Computed values

In4Ga2As3P3 [P1]; LDA; mixing energy relative to In2GaP3 and In2GaAs3 in the Imm2 structure: 8.899 meV/atom